Crystal & System & Theory & Remark & Upper bound of the ALD temperature window, 50–400 °C scan [°C] \\
\hline
Rh(acac)(cod)/O2/H2 process for thermal Rh ALD on Rh(111) & doses: 10 Pa for 2 s then 100 Pa for 10 s then 100 Pa for 10 s, with 5 s purges, acac: acetylacetonate, cod: 1,5-cyclooctadiene & a mean-field microkinetic model on rev-vdW-DF2 (worse than guessing on published processes) & this model missed its lab check; the model has no sink for the precursor's carbon, so any that stays limits growth; no sign that the precursor is stable; the precursor may go on decomposing, so the real window may end far lower; the film may be impure & 400 \\
AB-type thermal ALD cycle for Ir on Ir(211) (A = Ir(C5H5)(CO)2, B = H2O) & doses: 10 Pa for 2 s then 100 Pa for 10 s, with 5 s purges & a mean-field microkinetic model on RPBE//rev-vdW-DF2 (worse than guessing on published processes) & this model missed its lab check; every site acts as a step edge in the model; the precursor already loosens a ligand as it lands; the model has no sink for the precursor's carbon, so any that stays limits growth; no sign that the precursor is stable & 400 \\
Mo(N(CH3)2)4/O2 thermal ALD process for Mo on Mo(321) & doses: 10 Pa for 2 s then 100 Pa for 10 s, with 5 s purges & a mean-field microkinetic model on rev-vdW-DF2 (worse than guessing on published processes) & this model missed its lab check; every site acts as a step edge in the model; the model has no sink for the precursor's carbon, so any that stays limits growth; no sign that the precursor is stable; saturation is unsure, as dense layers rebuild the surface; rests on which adsorbates are assumed to crowd each other; the precursor may go on decomposing, so the real window may end far lower; the film may be impure & 400 \\
Ru3(CO)12 + O2 + CH3OH thermal ALD of Ru on an Ru(0001) substrate, reactants dosed in the order listed & doses: 10 Pa for 2 s then 100 Pa for 10 s then 100 Pa for 10 s, with 5 s purges & a mean-field microkinetic model on rev-vdW-DF2 (worse than guessing on published processes) & this model missed its lab check; the model has no sink for the precursor's carbon, so any that stays limits growth; no sign that the precursor is stable; rests on which adsorbates are assumed to crowd each other; the film may be impure & 75 \\
Nb(N(CH3)2)5/SiH2I2 thermal ALD of NbSi2 on Si-terminated NbSi2(10-12) & doses: 10 Pa for 2 s then 100 Pa for 10 s, with 5 s purges & a mean-field microkinetic model on optB88-vdW//rev-vdW-DF2 (worse than guessing on published processes) & this model missed its lab check; growth from the precursor alone may be false; the model has no sink for the precursor's carbon, so any that stays limits growth; no sign that the precursor is stable; some by-products' volatility is assumed; saturation is unsure, as dense layers rebuild the surface & 350 \\
NiSi2 deposition by thermal ALD on (111)-oriented, silicon-terminated NiSi2 exposed to bis(cyclopentadienyl)nickel(II) and then SiH3Cl in each cycle & doses: 10 Pa for 2 s then 100 Pa for 10 s, with 5 s purges & a mean-field microkinetic model on r2SCAN+rVV10//rev-vdW-DF2 (worse than guessing on published processes) & this model missed its lab check; growth from the precursor alone may be false; the model has no sink for the precursor's carbon, so any that stays limits growth; no sign that the precursor is stable; some by-products' volatility is assumed; saturation is unsure, as dense layers rebuild the surface & 400 \\